DFT results

r2SCAN meta-GGA gives MnPtNi6 (P4/mmm, no. 123) a calculated bandgap energy of 0.0 eV.